{"compound": "rutile (TiO2)", "system": "Tc incorporated on the Ti sublattice, charge -1, spin 1, about D2h symmetry, nucleus: Ti with 6 O at 1.86 to 2.05 Å, 2.84 Å from the atom with the most spin, mean of 2 alike", "method": "HSE06", "remark": "hardly checked against measurements for such a metal; much of the isotropic part may be the PAW potential's error; the orbital term is left out, and may be large", "smallest-magnitude principal value of the ⁴⁷Ti hyperfine tensor [MHz]": -0.32, "principal titanium-47 hyperfine parameter of intermediate magnitude [MHz]": -1.11, "principal value of A(⁴⁷Ti) with the largest magnitude [MHz]": -1.69, "core correction A_1c to the isotropic ⁴⁷Ti HFCC [MHz]": -1.24}